| Formula | Space group | Case | Theory | Remark | Result |
|---|---|---|---|---|---|
| Sc4P3Se | Pm-3m | - | DFT-r2SCAN | - | Poisson's ratio (Voigt–Reuss–Hill average) 0.219; longitudinal wave speed cL in a polycrystal 7.154 km s⁻¹; speed of sound (shear waves, polycrystal) 4.290 km s⁻¹; elastic-constant Debye temperature TD 528.1 K |
| SnCdS2 | R-3m | on the lattice of SnHgS2 | MACE-MPA-0 (machine-learned potential) | - | wavenumber of the lowest-lying optical phonon at the Brillouin zone centre (negative if imaginary) 27.37 cm^-1 |
| La2YSc | Pmmm | - | DFT-PBEsol | doubtful: it relaxed to a cell whose proportions differ from the given one's by over 8% | ΔEf 0.04 eV/atom |
| VPt2Al | Fm-3m | - | DFT-PBEsol | doubtful: the cell is unstable against strain in DFT | c11 154.3 GPa; c12 239.7 GPa; c44 64.44 GPa |